Calculated properties

1. CaRh1.5Cu0.5Si2 (I4/mmm, no. 139), randomly substituted solid solution: r2SCAN enthalpy of formation -0.86 eV atom⁻¹
2. Sr3Ga2 (I4/mmm, no. 139): r²SCAN+rVV10 enthalpy of formation -0.35 eV atom⁻¹
3. Al0.25Ir0.75F3 (R-3c), random alloy: r2SCAN enthalpy of formation -2.10 eV atom⁻¹
4. Mn3WO6 (R-3): r²SCAN+U enthalpy of formation -2.13 eV atom⁻¹